r2SCAN ΔSCF on r2SCAN+rVV10 geometries gives an F atom (bonded to Al of the surface; one of 2 alike) of reacted XeF2 (split into Xe (on Al) and 2 × F (on Al)) on pristine AlN (10-10) facet (surface concentration Γ = 1.08 nm⁻²) (remark: its lab check passed, but had no case like this; other products may be lower) a F 1s core-level binding energy (CLBE, from the surface's pre-adsorption vacuum level, aligned to one measured peak) of 689.07 eV. PBEsol ΔSCF on r2SCAN+rVV10 geometries gives an F atom (in ClF2; bonded to Cl) of reacted ClF3 (split into ClF2 (on Hf and O) and F (on Hf)) on hydroxyl-covered monoclinic HfO2(001) with a bridging OH density of 7.6 × 10¹⁴ cm⁻² (surface concentration Γ = 0.95 nm⁻²) (remark: its lab check passed, but had no case like this; other products may be lower; less sure, as electrons probably drifted into a level that the hole pulls down) a F 1s core-level binding energy (CLBE, from the surface's pre-adsorption vacuum level, aligned to one measured peak) of 691.23 eV.